Formula & Space group & Functional & Result \\
\hline
C14H9NOS & P2_1 & r2SCAN+rVV10 & d_NN(C–H) 1.08 Å; d_NN(C–N) 1.16 Å; d_NN(C–O) 1.21 Å; C–C nearest-neighbor distance 1.38 Å; d_NN(C–S) 1.77 Å \\
YAu3 & Fm-3m & DFT-r2SCAN & Au–Au nearest-neighbor distance 2.96 Å; d_NN(Y–Au) 2.96 Å \\
clinopyroxene NaScGe2O6 & - & DFT-r2SCAN & d_NN(Ge–O) 1.72 Å; d_NN(Sc–O) 2.02 Å; d_NN(Na–O) 2.47 Å \\
CsMn4O8 & C2/m & r2SCAN+U & d_NN(Mn–O) 1.88 Å; d_NN(Cs–O) 3.08 Å \\
MoPt2Si3 & Pmc21 & DFT-r2SCAN & d_NN(Pt–Si) 2.39 Å; d_NN(Mo–Si) 2.53 Å \\
LaAuGaAl2 & Imm2 & DFT-r2SCAN & d_NN(Au–Al) 2.49 Å; d_NN(Au–Ga) 2.60 Å; d_NN(La–Al) 3.26 Å \\
KZnPuSe3 & Cmcm & r2SCAN+rVV10 & d_NN(Zn–Se) 2.42 Å; d_NN(Pu–Se) 2.91 Å; d_NN(K–Se) 3.31 Å \\
AsTe2 & C2/m & r2SCAN+rVV10 & d_NN(As–Te) 2.73 Å; Te–Te nearest-neighbor distance 2.74 Å \\
C13H14N4O3S & P-1 & r2SCAN+rVV10 & d_NN(H–N) 1.02 Å; d_NN(C–H) 1.08 Å; d_NN(C–O) 1.24 Å; d_NN(C–N) 1.32 Å; C–C nearest-neighbor distance 1.38 Å; d_NN(O–S) 1.45 Å \\
Sr4NF5 & Immm & DFT-r2SCAN & d_NN(Sr–F) 2.45 Å; d_NN(Sr–N) 2.57 Å \\
NiIrB & Fdd2 & DFT-r2SCAN & d_NN(Ir–B) 2.04 Å; d_NN(Ni–B) 2.07 Å \\
Rb2UGeTe4 & P2/m & r2SCAN+rVV10 & d_NN(U–Te) 3.03 Å; d_NN(Ge–Te) 3.04 Å; d_NN(Rb–Te) 3.61 Å \\
Rb2Pu3VO12 & C2/m & r2SCAN+U & d_NN(V–O) 1.80 Å; d_NN(Pu–O) 1.87 Å; d_NN(Rb–O) 3.16 Å \\
Ba4PbZr3O12 & Im-3m & DFT-r2SCAN & d_NN(Zr–O) 2.07 Å; d_NN(Pb–O) 2.15 Å; d_NN(Ba–O) 2.99 Å \\
C26H18Cl6N2O2 & P-1 & r2SCAN+rVV10 & d_NN(C–H) 1.08 Å; d_NN(C–N) 1.31 Å; d_NN(C–O) 1.36 Å; C–C nearest-neighbor distance 1.37 Å; d_NN(C–Cl) 1.77 Å \\
Ca3AgGe3 & Cmcm & DFT-r2SCAN & Ge–Ge nearest-neighbor distance 2.59 Å; d_NN(Ag–Ge) 2.75 Å; d_NN(Ca–Ge) 3.11 Å \\
C5H7N3O2S & P2_1/c & r2SCAN+rVV10 & d_NN(H–O) 1.01 Å; d_NN(H–N) 1.03 Å; d_NN(C–H) 1.09 Å; d_NN(C–O) 1.21 Å; d_NN(C–N) 1.31 Å; d_NN(C–S) 1.67 Å \\
Tl3U3NpS8 & R-3m & r2SCAN+rVV10 & d_NN(U–S) 2.77 Å; d_NN(Np–S) 2.79 Å; d_NN(Tl–S) 3.22 Å \\
Mg3Pd2AuIn3 & P-62m & DFT-r2SCAN & d_NN(Mg–Au) 2.72 Å; d_NN(Mg–Pd) 2.78 Å; d_NN(Pd–In) 2.90 Å \\
Ba4SnTeBr2 & P2/m & r2SCAN+rVV10 & d_NN(Ba–Sn) 3.35 Å; d_NN(Ba–Br) 3.45 Å; d_NN(Ba–Te) 3.47 Å \\
TaMnPt14 & P4/mmm & DFT-r2SCAN & Pt–Pt nearest-neighbor distance 2.75 Å; d_NN(Ta–Pt) 2.75 Å; d_NN(Mn–Pt) 2.76 Å \\
Pd2PtSn & F-43m & DFT-r2SCAN & Pd–Pd nearest-neighbor distance 2.76 Å; d_NN(Pd–Pt) 2.76 Å; d_NN(Pd–Sn) 2.76 Å \\
Rb3Ag2NiBr9 & P-3m1 & r2SCAN+U+rVV10 & d_NN(Ni–Br) 2.54 Å; d_NN(Ag–Br) 2.65 Å; d_NN(Rb–Br) 3.69 Å \\
SrEuCdO2Cl2 & Cm & DFT-r2SCAN & d_NN(Cd–O) 2.03 Å; d_NN(Eu–O) 2.36 Å; d_NN(Sr–O) 2.39 Å; d_NN(Cd–Cl) 3.02 Å \\
Y3AmV4O16 & C222 & DFT-r2SCAN & d_NN(V–O) 1.71 Å; d_NN(Y–O) 2.29 Å; d_NN(Am–O) 2.37 Å \\
Ca2Ir2Ge2B & C2/m & DFT-r2SCAN & d_NN(Ir–B) 1.92 Å; d_NN(Ir–Ge) 2.47 Å; d_NN(Ca–B) 2.76 Å \\
Y4W2Ge3C3 & C2/c & DFT-r2SCAN & d_NN(W–C) 2.11 Å; d_NN(Y–C) 2.45 Å; Ge–Ge nearest-neighbor distance 2.56 Å \\
Sr3LaFe4O12 & Im-3m & r2SCAN+U & d_NN(Fe–O) 1.94 Å; d_NN(La–O) 2.70 Å; d_NN(Sr–O) 2.74 Å \\
NaCmSiO4 & Pnma & DFT-r2SCAN & d_NN(Si–O) 1.61 Å; shortest Cm–O bond length 2.29 Å; d_NN(Na–O) 2.37 Å \\
Ca2PtGa12 & P4/mmm & DFT-r2SCAN & Ga–Ga nearest-neighbor distance 2.44 Å; d_NN(Pt–Ga) 2.57 Å; d_NN(Ca–Ga) 3.19 Å \\
SrZn2Al4 & Cmmm & DFT-r2SCAN & Zn–Zn nearest-neighbor distance 2.57 Å; d_NN(Zn–Al) 2.59 Å; d_NN(Sr–Zn) 3.24 Å \\
Rb2U3Po6 & C2/m & r2SCAN+rVV10 & d_NN(U–Po) 3.20 Å; d_NN(Rb–Po) 3.68 Å \\